Calculated properties

We ran AMSET without the carriers' screening of phonons (r²SCAN's bands fitted to HSE06's, with spin-orbit coupling) on sulvanite-type VCu3Te4 (temperature: 600, bands: hse06, carriers: electrons, doping: 19) and found that its Seebeck coefficient calculated with AMSET at 600 K and an electron concentration of 10¹⁹ cm⁻³ is -532 μV K⁻¹, its peak n-type thermoelectric power factor S²σ at 600 K from AMSET is 50.2 μW/(cm K²), its maximum n-type power factor along the best axis at 600 K (AMSET) is 50.2 μW/(cm K²), its AMSET n-type PF_best/PF_worst at 600 K and the optimal doping for the best axis is 1.0 and its peak n-type ZT at 600 K with an assumed lattice thermal conductivity is 1.49. When rhombohedral Ni3SrBa2O9 (#167) (temperature: 600, bands: hse06, carriers: electrons, doping: 19) is calculated with AMSET without the carriers' screening of phonons (r²SCAN's bands fitted to HSE06's, with spin-orbit coupling), the Seebeck coefficient calculated with AMSET at 600 K and an electron concentration of 10¹⁹ cm⁻³ is -562 μV K⁻¹, the peak n-type thermoelectric power factor S²σ at 600 K from AMSET is 2.8 μW/(cm K²), the maximum n-type power factor along the best axis at 600 K (AMSET) is 3.9 μW/(cm K²), the AMSET n-type PF_best/PF_worst at 600 K and the optimal doping for the best axis is 6.6 and the peak n-type ZT at 600 K with an assumed lattice thermal conductivity is 0.16. We ran AMSET, without screening, in r²SCAN with spin-orbit coupling on orthorhombic PdBr2 (#58) (temperature: 600, carriers: electrons, doping: 19) and found that its Seebeck coefficient calculated with AMSET at 600 K and an electron concentration of 10¹⁹ cm⁻³ is -634 μV K⁻¹. When tetragonal SnBaP2 (#122) (temperature: 600, bands: hse06, carriers: electrons, doping: 19) is calculated with AMSET without the carriers' screening of phonons (r²SCAN's bands fitted to HSE06's, with spin-orbit coupling), the Seebeck coefficient calculated with AMSET at 600 K and an electron concentration of 10¹⁹ cm⁻³ is -520 μV K⁻¹, the peak n-type thermoelectric power factor S²σ at 600 K from AMSET is 15.5 μW/(cm K²), the maximum n-type power factor along the best axis at 600 K (AMSET) is 20.0 μW/(cm K²), the AMSET n-type PF_best/PF_worst at 600 K and the optimal doping for the best axis is 3.1 and the peak n-type ZT at 600 K with an assumed lattice thermal conductivity is 0.71. When KNaAl2Sb8 (P21/m) is calculated with AMSET without the carriers' screening of phonons (r²SCAN's bands fitted to HSE06's, with spin-orbit coupling), the Seebeck coefficient calculated with AMSET at 600 K and an electron concentration of 10¹⁹ cm⁻³ is -351 μV K⁻¹, the polar optical phonon scattering rate of electrons in the pure crystal at 600 K is 51.7 per ps, the polar optical phonon (POP) fraction of intrinsic electron scattering at 600 K is 78 % and the σ (AMSET, n_e = 10¹⁹ cm⁻³, T = 600 K) is 107 S/cm. We ran AMSET without the carriers' screening of phonons (r²SCAN's bands fitted to HSE06's, with spin-orbit coupling) on rhombohedral ScSiTe3 (#148) (temperature: 600, bands: hse06, carriers: electrons, doping: 19) and found that its Seebeck coefficient calculated with AMSET at 600 K and an electron concentration of 10¹⁹ cm⁻³ is -460 μV K⁻¹, its peak n-type thermoelectric power factor S²σ at 600 K from AMSET is 21.0 μW/(cm K²), its maximum n-type power factor along the best axis at 600 K (AMSET) is 31.5 μW/(cm K²), its AMSET n-type PF_best/PF_worst at 600 K and the optimal doping for the best axis is 632.2 and its peak n-type ZT at 600 K with an assumed lattice thermal conductivity is 0.86. We ran AMSET without the carriers' screening of phonons (r²SCAN's bands fitted to HSE06's, with spin-orbit coupling) on orthorhombic Zn2AsP (#29) (temperature: 600, bands: hse06, carriers: electrons, doping: 19) and found that its Seebeck coefficient calculated with AMSET at 600 K and an electron concentration of 10¹⁹ cm⁻³ is -365 μV K⁻¹, its peak n-type thermoelectric power factor S²σ at 600 K from AMSET is 52.1 μW/(cm K²), its maximum n-type power factor along the best axis at 600 K (AMSET) is 66.7 μW/(cm K²), its AMSET n-type PF_best/PF_worst at 600 K and the optimal doping for the best axis is 1.8 and its peak n-type ZT at 600 K with an assumed lattice thermal conductivity is 1.51. We ran AMSET without the carriers' screening of phonons (r²SCAN's bands fitted to HSE06's, with spin-orbit coupling) on hexagonal ZrBr2 (#194) (temperature: 600, bands: hse06, carriers: electrons, doping: 19) and found that its Seebeck coefficient calculated with AMSET at 600 K and an electron concentration of 10¹⁹ cm⁻³ is -492 μV K⁻¹, its peak n-type thermoelectric power factor S²σ at 600 K from AMSET is 55.5 μW/(cm K²), its maximum n-type power factor along the best axis at 600 K (AMSET) is 58.1 μW/(cm K²), its AMSET n-type PF_best/PF_worst at 600 K and the optimal doping for the best axis is 1.1 and its peak n-type ZT at 600 K with an assumed lattice thermal conductivity is 1.77. When GeSiTe3 (R-3) (temperature: 600, bands: hse06, carriers: electrons, doping: 19) is calculated with AMSET without the carriers' screening of phonons (r²SCAN's bands fitted to HSE06's, with spin-orbit coupling), the Seebeck coefficient calculated with AMSET at 600 K and an electron concentration of 10¹⁹ cm⁻³ is -449 μV K⁻¹, the maximum n-type power factor along the best axis at 600 K (AMSET) is 46.3 μW/(cm K²) and the AMSET n-type PF_best/PF_worst at 600 K and the optimal doping for the best axis is 6.4. We ran AMSET without the carriers' screening of phonons (r²SCAN's bands fitted to HSE06's, with spin-orbit coupling) on rhombohedral Au3SbS3 (#161) (temperature: 600, bands: hse06, carriers: electrons, doping: 19) and found that its Seebeck coefficient calculated with AMSET at 600 K and an electron concentration of 10¹⁹ cm⁻³ is -422 μV K⁻¹, its peak n-type thermoelectric power factor S²σ at 600 K from AMSET is 30.3 μW/(cm K²), its maximum n-type power factor along the best axis at 600 K (AMSET) is 39.9 μW/(cm K²), its AMSET n-type PF_best/PF_worst at 600 K and the optimal doping for the best axis is 1.6 and its peak n-type ZT at 600 K with an assumed lattice thermal conductivity is 1.13. When orthorhombic Cd2SbAs (#29) is calculated with AMSET without the carriers' screening of phonons (r²SCAN's bands fitted to HSE06's, with spin-orbit coupling), the Seebeck coefficient calculated with AMSET at 600 K and an electron concentration of 10¹⁹ cm⁻³ is -339 μV K⁻¹, the polar optical phonon scattering rate of electrons in the pure crystal at 600 K is 49.5 per ps, the polar optical phonon (POP) fraction of intrinsic electron scattering at 600 K is 90 % and the σ (AMSET, n_e = 10¹⁹ cm⁻³, T = 600 K) is 191 S/cm. When AgInTe2 (I-42d) (temperature: 600, bands: hse06, carriers: electrons, doping: 19) is calculated with AMSET without the carriers' screening of phonons (r²SCAN's bands fitted to HSE06's, with spin-orbit coupling), the Seebeck coefficient calculated with AMSET at 600 K and an electron concentration of 10¹⁹ cm⁻³ is -115 μV K⁻¹. When orthorhombic SiAs2 is calculated with AMSET without the carriers' screening of phonons (r²SCAN's bands fitted to HSE06's, with spin-orbit coupling), the Seebeck coefficient calculated with AMSET at 600 K and an electron concentration of 10¹⁹ cm⁻³ is -377 μV K⁻¹ and the polar optical phonon scattering rate of electrons in the pure crystal at 600 K is 13.7 per ps. When triclinic ScYTe3Se (#2) (temperature: 600, bands: hse06, carriers: electrons, doping: 19) is calculated with AMSET without the carriers' screening of phonons (r²SCAN's bands fitted to HSE06's, with spin-orbit coupling), the Seebeck coefficient calculated with AMSET at 600 K and an electron concentration of 10¹⁹ cm⁻³ is -404 μV K⁻¹, the peak n-type thermoelectric power factor S²σ at 600 K from AMSET is 23.4 μW/(cm K²), the maximum n-type power factor along the best axis at 600 K (AMSET) is 69.7 μW/(cm K²), the AMSET n-type PF_best/PF_worst at 600 K and the optimal doping for the best axis is 444.1 and the peak n-type ZT at 600 K with an assumed lattice thermal conductivity is 0.90. When orthorhombic BiAuK2 (#63) (temperature: 600, bands: hse06, carriers: electrons, doping: 19) is calculated with AMSET without the carriers' screening of phonons (r²SCAN's bands fitted to HSE06's, with spin-orbit coupling), the Seebeck coefficient calculated with AMSET at 600 K and an electron concentration of 10¹⁹ cm⁻³ is -320 μV K⁻¹, the peak n-type thermoelectric power factor S²σ at 600 K from AMSET is 7.0 μW/(cm K²), the maximum n-type power factor along the best axis at 600 K (AMSET) is 17.3 μW/(cm K²), the AMSET n-type PF_best/PF_worst at 600 K and the optimal doping for the best axis is 15.4 and the peak n-type ZT at 600 K with an assumed lattice thermal conductivity is 0.28. When BaHgCdSb2 (Pnma) (temperature: 600, bands: hse06, carriers: electrons, doping: 19) is calculated with AMSET without the carriers' screening of phonons (r²SCAN's bands fitted to HSE06's, with spin-orbit coupling), the Seebeck coefficient calculated with AMSET at 600 K and an electron concentration of 10¹⁹ cm⁻³ is -218 μV K⁻¹, the peak n-type thermoelectric power factor S²σ at 600 K from AMSET is 17.0 μW/(cm K²), the maximum n-type power factor along the best axis at 600 K (AMSET) is 41.8 μW/(cm K²), the AMSET n-type PF_best/PF_worst at 600 K and the optimal doping for the best axis is 8.0 and the peak n-type ZT at 600 K with an assumed lattice thermal conductivity is 0.56.